Calculated properties

HSE06-D3(BJ)//r²SCAN+rVV10 with a CCSD(T) cluster correction gives the etch step (*O)SiF3 + CF2(g) → SiF3-CF2-*O (CF2 inserting into the Si-O back bond; once the site has reacted with 2 HF) on α-cristobalite SiO2(101) with 4.9 single silanols per nm² (1.63 nm² cell) (remark: not checked against measurements) an adsorption energy E_ads before reaction (negative = exothermic) of -0.33 eV and an energy of reaction (infinitely separated reactants to product) of -0.47 eV.

rev-vdW-DF2//r²SCAN+rVV10 gives the reaction AsH3(g) + Cl* → AsH2* + HCl(g) (exchange with a surface group; the two bonds swap partners) at a surface Ge atom next to Ge on chlorine-passivated silicon (001) surface with 2×1 periodicity (2.36 nm² cell) (remark: not checked against measurements) an E_ads before reaction (negative = bound) of -0.13 eV, an energy of the separated products relative to the separated reactants of -0.05 eV and a product-complex energy relative to the separated reactants (products adsorbed, not yet desorbed) of 0.16 eV.